With r2SCAN, we obtain for an O vacancy holding one H (charge 0; as H on metal; the missing O was bonded to 2 Ga and 1 Zn; nearest metals Zn at 1.6 Å, Ga at 2.0 Å, Ga at 2.6 Å, Ga at 3.2 Å and Zn at 3.2 Å) in amorphous Ga-Zn-O with Ga:Zn = 1:2 (remark: not checked against measurements; a learned potential made the glass; it may ionize in a larger cell; this form is never the stable one in HSE06) a second-moment width √M_2 of the full In, Ga and H ESR hyperfine envelope of 69.8 mT, a second-moment width √M_2 of the full In, Ga and H ESR hyperfine envelope omitting the nucleus with the largest share of M_2 of 5.5 mT and a spin participation number divided by the number of atoms in the cell (N ≈ 160) of 0.054. With LAK on r²SCAN geometries, we obtain for an O vacancy holding one H (charge 0; as H on metal; the missing O was bonded to 1 In, 2 Ga and 1 Zn; nearest metals Ga at 1.8 Å, Zn at 2.1 Å, In at 2.3 Å, Ga at 2.4 Å and In at 3.3 Å) in amorphous form of InGaZnO4 (remark: not checked against measurements; a learned potential made the glass; it may ionize in a larger cell; this form is never the stable one in HSE06) a second-moment width √M_2 of the full In, Ga and H ESR hyperfine envelope of 336.9 mT, a second-moment width √M_2 of the full In, Ga and H ESR hyperfine envelope omitting the nucleus with the largest share of M_2 of 16.4 mT and a spin participation number divided by the number of atoms in the cell (N ≈ 170) of 0.054.